First-principles data

We ran DFT-PBE on a (0 0 1) slab of titanium(IV) oxide(B) (#12) (thickness t = 12.7 Å) and found that its mean NN distance is 1.865 angstrom, its vertical distance between the film's topmost and bottommost nuclei is 11.01 angstrom and its shortest nearest-neighbor distance is 1.790 angstrom.

When the (11-20) surface of Ga2AsSb (P3m1) (4.2 Å film) is calculated with DFT-PBE, the mean NN distance is 2.483 angstrom, the vertical distance between the film's topmost and bottommost nuclei is 2.904 angstrom and the shortest nearest-neighbor distance is 2.431 angstrom.

When an ultrathin sheet of diphosphorus trisulfide (#2) (1 layer thick) is calculated with PBE+D3(BJ), the mean NN distance is 2.136 angstrom, the separation of the outermost nuclei along the surface normal is 2.385 angstrom, the length of lattice vector a is 5.583 angstrom and the b-axis lattice constant is 8.566 angstrom.

When an ultrathin sheet of InGaSe2 (#186) (1 layer thick) is calculated with PBE+D3(BJ), the mean NN distance is 2.572 angstrom, the separation of the outermost nuclei along the surface normal is 5.129 angstrom and the length of lattice vector a is 3.889 angstrom.

We ran DFT-PBE on a (1 1 1) slab of cesium hexaiodostannate(IV) (#225) (thickness t = 20.9 Å) and found that its mean NN distance is 3.190 angstrom, its vertical distance between the film's topmost and bottommost nuclei is 17.30 angstrom and its shortest nearest-neighbor distance is 2.898 angstrom.

We ran r2SCAN+D3(BJ) on an ultrathin sheet of 1T-tantalum disulphide (#164) (layer count 4) and found that its mean NN distance is 2.466 angstrom, its separation of the outermost nuclei along the surface normal is 20.84 angstrom and its average interlayer distance d is 5.933 angstrom.

When a (11-20)-oriented CdHgSTe surface (#156) (thickness t = 6.5 Å) is calculated with DFT-PBEsol, the mean NN distance is 2.562 angstrom, the vertical distance between the film's topmost and bottommost nuclei is 5.044 angstrom and the shortest nearest-neighbor distance is 2.458 angstrom.

When a (11-20)-oriented CdZn3O4 surface (#156) (thickness t = 8.4 Å) is calculated with DFT-PBE, the mean NN distance is 1.972 angstrom, the vertical distance between the film's topmost and bottommost nuclei is 7.343 angstrom and the shortest nearest-neighbor distance is 1.872 angstrom.

We ran DFT-PBE on a (10-10)-oriented hexagonal close-packed aluminium surface (thickness t = 12.4 Å) and found that its mean NN distance is 2.807 angstrom, its vertical distance between the film's topmost and bottommost nuclei is 10.37 angstrom and its shortest nearest-neighbor distance is 2.791 angstrom.

When a (1 0 0)-oriented Ta2NbAl9 surface (#12) (thickness t = 8.5 Å) is calculated with DFT (LDA), the mean NN distance is 2.671 angstrom, the vertical distance between the film's topmost and bottommost nuclei is 7.355 angstrom and the shortest nearest-neighbor distance is 2.607 angstrom.

When a thin (110)-oriented layer of nickel monoaluminide (~14 Å thick, outermost Al replaced by Fe) is calculated with DFT-PBE, the mean NN distance is 2.476 angstrom, the separation of the outermost nuclei along the surface normal is 12.33 angstrom and the substituent–host nearest-neighbor distance in the film is 2.500 angstrom.

When the (11-20) surface of ScGaO3 (R3c) (7.8 Å film) is calculated with DFT-PBE, the mean NN distance is 1.936 angstrom, the vertical distance between the film's topmost and bottommost nuclei is 7.087 angstrom and the shortest nearest-neighbor distance is 1.814 angstrom.

We ran DFT (r2SCAN) on the (11-20) surface of In3Ga2P2As3 (R3m) (6.2 Å film) and found that its mean NN distance is 2.476 angstrom, its vertical distance between the film's topmost and bottommost nuclei is 4.890 angstrom and its shortest nearest-neighbor distance is 2.312 angstrom.

We ran DFT-PBEsol on a (11-20)-oriented KTiPBr surface (#160) (thickness t = 7.5 Å) (remark: doubtful: the cells may differ in a second way, such as a distortion that only some of them made, so their differences needn't come from the stated change) and found that its mean NN distance is 2.669 angstrom, its vertical distance between the film's topmost and bottommost nuclei is 7.648 angstrom and its shortest nearest-neighbor distance is 2.368 angstrom.

We ran DFT-PBEsol on a (0 1 0)-oriented monoclinic dicopper tin trisulfide surface (thickness t = 11.4 Å) and found that its mean NN distance is 2.283 angstrom, its vertical distance between the film's topmost and bottommost nuclei is 9.885 angstrom and its shortest nearest-neighbor distance is 2.200 angstrom.

When a (1 0 1)-oriented copper monoxide surface (#131) (thickness t = 7.7 Å) is calculated with DFT-PBE, the mean NN distance is 1.880 angstrom, the vertical distance between the film's topmost and bottommost nuclei is 6.203 angstrom and the shortest nearest-neighbor distance is 1.843 angstrom.

When a (11-20)-oriented Co3Ge2 surface (#187) (thickness t = 5.9 Å) is calculated with DFT-PBE, the mean NN distance is 2.382 angstrom, the vertical distance between the film's topmost and bottommost nuclei is 4.352 angstrom and the shortest nearest-neighbor distance is 2.298 angstrom.

We ran DFT-PBEsol on a (1 0 0)-oriented Re3Ir surface (#139) (thickness t = 3.9 Å) and found that its mean NN distance is 2.509 angstrom, its vertical distance between the film's topmost and bottommost nuclei is 1.769 angstrom and its shortest nearest-neighbor distance is 2.487 angstrom.

When a (0 0 1)-oriented InGaS3 surface (#12) (thickness t = 21.0 Å) is calculated with DFT (r2SCAN), the mean NN distance is 2.342 angstrom, the vertical distance between the film's topmost and bottommost nuclei is 20.32 angstrom and the shortest nearest-neighbor distance is 2.260 angstrom.

When a (1 0 0)-oriented Ga3P2As surface (#119) (thickness t = 3.9 Å) is calculated with DFT-PBEsol, the mean NN distance is 2.305 angstrom, the vertical distance between the film's topmost and bottommost nuclei is 4.424 angstrom and the shortest nearest-neighbor distance is 2.275 angstrom.

We ran DFT-PBEsol on a (11-20)-oriented Ga4C3 surface (#166) (thickness t = 6.7 Å) and found that its mean NN distance is 1.952 angstrom, its vertical distance between the film's topmost and bottommost nuclei is 5.466 angstrom and its shortest nearest-neighbor distance is 1.929 angstrom.

We ran DFT-PBEsol on a (0 1 0)-oriented FeB-type hafnium monosilicide surface (thickness t = 3.8 Å) and found that its mean NN distance is 2.568 angstrom, its vertical distance between the film's topmost and bottommost nuclei is 2.154 angstrom and its shortest nearest-neighbor distance is 2.444 angstrom.

When a (1 0 0)-oriented Ga2AlPAs2 surface (#119) (thickness t = 5.9 Å) is calculated with DFT-PBEsol, the mean NN distance is 2.398 angstrom, the vertical distance between the film's topmost and bottommost nuclei is 4.503 angstrom and the shortest nearest-neighbor distance is 2.351 angstrom.

When an ultrathin sheet of indium(II) telluride (#160) (layer count 3) is calculated with PBE+D3(BJ), the mean NN distance is 2.825 angstrom, the separation of the outermost nuclei along the surface normal is 22.96 angstrom and the average interlayer distance d is 8.682 angstrom.